Computed values

When a Pb dopant on a Sb site (Pb_Sb) in Rh1 Sb2 Zr6 (P31m, trigonal) (1 out of 6) is calculated with LDA (remark: doubtful: it includes the strain energy of another functional's geometry), the ΔE_sub is 1.39 eV.
We ran PBEsol on a Mg dopant on a Zn site (Mg_Zn) in Bi1 Co1 La2 Zn1 (P4/mmm, tetragonal) (1 out of 6) and found that its ΔE_sub is 0.19 eV.
When a P dopant on an O site (P_O) (next to 2 Ca and 3 In) in calcium indate (Cmcm, orthorhombic) (1 out of 16) is calculated with PBEsol, the ΔE_sub is 6.06 eV.
When a Ga dopant on a Pd site (Ga_Pd) (site 2 of 2) in Al1 Pd2 (Pnma, orthorhombic) (1 out of 16) is calculated with HSE06, the ΔE_sub is 0.37 eV.
We ran PET-OMAD-S (machine-learned potential) on As substituting for Te in HfSnS2Te2 (Imma) (1 in 8) and found that its ΔE_sub is 0.98 eV.
We ran PBEsol on a Co dopant on a Ni site (Co_Ni) (site 2 of 3) in As3 Ni4 Y2 Zn1 (C222, orthorhombic) (1 out of 12) and found that its ΔE_sub is 0.31 eV.
When a Cd dopant on an In site (Cd_In) (next to 3 Cu, 3 In and 8 Ni) in Cu3 In4 Ni5 (P3m1, trigonal) (1 out of 12) is calculated with r2SCAN, the ΔE_sub is 0.40 eV.
When a vanadium dopant on a Ti site in Al2 Cu2 Pd2 Ti1 Zr1 (P-4m2, tetragonal) (1 out of 4) is calculated with r2SCAN+SOC (remark: doubtful: it includes the strain energy of another functional's geometry), the ΔE_sub is 1.14 eV.
We ran HSE06 on a Si dopant on a Ge site (Si_Ge) (site 1 of 2) in Bi1 Ge5 La8 (I-4, tetragonal) (1 out of 10) and found that its ΔE_sub is 0.45 eV.
We ran PET-OMat-S (machine-learned potential) on a Sn dopant on a Mg site (Sn_Mg) in Mg1 Mn1 P1 (P4/nmm, tetragonal) (1 out of 8) and found that its ΔE_sub is 1.59 eV.
We ran HSE06 on a Mn dopant on a Fe site (Mn_Fe) in Fe2 Pd5 (P-1, triclinic) (1 out of 8) (remark: doubtful: the cells may be in different spin or electronic states, so their differences needn't come from the stated change) and found that its ΔE_sub is -0.62 eV.
We ran LAK on a B dopant on a Si site (B_Si) in HP-clinoenstatite magnesium metasilicate (1 out of 8) (remark: doubtful: it includes the strain energy of another functional's geometry) and found that its ΔE_sub is 3.95 eV.
When Sb substituting for Pd in MoSi2-type Ti2Pd (I4/mmm) (1 in 9) is calculated with r2SCAN+rVV10, the ΔE_sub is 0.58 eV.
We ran r2SCAN on a Ca dopant on an In site (Ca_In) in IGZO (R3m, rhombohedral) (1 out of 4) and found that its ΔE_sub is -0.78 eV.
When a Sb dopant on a Se site (Sb_Se) (next to 1 Sn and 2 V) in S2 Se2 Sn1 V1 (Cm, monoclinic) (1 out of 12) is calculated with SevenNet-0 (machine-learned potential) (remark: doubtful: it includes the strain energy of another functional's geometry), the ΔE_sub is 0.76 eV.
When a C dopant on a B site (C_B) in AlB2-type magnesium diboride (P6/mmm, hexagonal) (1 out of 48) is calculated with r2SCAN, the ΔE_sub is 0.06 eV.
We ran PBEsol on a Pb dopant on an In site (Pb_In) (site 2 of 2) in cadmium indium selenide (Fmm2, orthorhombic) (1 out of 8) (remark: doubtful: it relaxed to a cell whose proportions differ from the given one's by over 8%) and found that its ΔE_sub is 1.21 eV.
We ran r2SCAN on a Mg dopant on a Ni site (Mg_Ni) in In1 Ni2 O4 (I41/amd, tetragonal) (1 out of 8) and found that its ΔE_sub is -3.67 eV.
When a Cs dopant on a Rb site (Cs_Rb) in K1 Pt1 Rb1 Te2 (Imm2, orthorhombic) (1 out of 8) is calculated with r2SCAN+rVV10+SOC (remark: doubtful: it includes the strain energy of another functional's geometry), the ΔE_sub is 0.00 eV.
We ran vdW-DF3-opt1 on a Ti dopant on a Hf site (Ti_Hf) in Al2 Ca1 Cu4 Hf1 (P-6m2, hexagonal) (1 out of 4) (remark: doubtful: it includes the strain energy of another functional's geometry) and found that its ΔE_sub is 0.27 eV.
We ran PBEsol on I substituting for Se in Sc4BiTe2Se (P2/m) (1 in 4) and found that its ΔE_sub is 1.77 eV.
We ran PBEsol on a Ga dopant on a Co site (Ga_Co) in CaF2-type cobalt disilicide (1 out of 8) and found that its ΔE_sub is 2.50 eV.
When a H dopant on an O site (H_O) (6-fold site) in tetragonal strontium hafnate (1 out of 18) is calculated with HSE06 (remark: doubtful: it includes the strain energy of another functional's geometry), the ΔE_sub is 6.72 eV.
When a Pd dopant on an Ag site (Pd_Ag) in Ag1 Au5 Ga2 (I4/mcm, tetragonal) (1 out of 4) is calculated with optPBE-vdW (remark: doubtful: it includes the strain energy of another functional's geometry), the ΔE_sub is -0.25 eV.
When K substituting for Zr (site 1 of 4) in Zr5Te6 (P-3m1) (1 in 15) is calculated with PBEsol, the ΔE_sub is 2.27 eV.
When an As dopant on a S site (As_S) in CuAu-type copper indium sulfide (1 out of 16) is calculated with LDA (remark: doubtful: it includes the strain energy of another functional's geometry), the ΔE_sub is 1.59 eV.
We ran r2SCAN+SOC on a Sn dopant on an As site (Sn_As) in As2 Ba1 Cu4 (R-3m, rhombohedral) (1 out of 8) (remark: doubtful: it includes the strain energy of another functional's geometry) and found that its ΔE_sub is 0.98 eV.
When Be substituting for Sn in Au5Sn (R32) (1 in 4) is calculated with HSE06 (remark: doubtful: it includes the strain energy of another functional's geometry), the ΔE_sub is 0.64 eV.
When a Zn dopant on a Ga site (Zn_Ga) in Ga1 N2 Zr3 (P63/mmc, hexagonal) (1 out of 6) is calculated with PBEsol, the ΔE_sub is 1.01 eV.
When a W dopant on a Ti site (W_Ti) (site 3 of 3) in Pd4 Rh1 Ti5 (P4/mmm, tetragonal) (1 out of 20) is calculated with r2SCAN+SOC (remark: doubtful: it includes the strain energy of another functional's geometry), the ΔE_sub is 1.53 eV.
We ran BEEF-vdW on a Pb dopant on an In site (Pb_In) (site 1 of 5) in Ga3 In5 P8 (P1, triclinic) (1 out of 10) (remark: doubtful: it includes the strain energy of another functional's geometry) and found that its ΔE_sub is 1.54 eV.
We ran rSCAN on a Ge dopant on an O site (Ge_O) in alpha-silver gallium oxide (1 out of 14) (remark: doubtful: it includes the strain energy of another functional's geometry) and found that its ΔE_sub is 7.10 eV.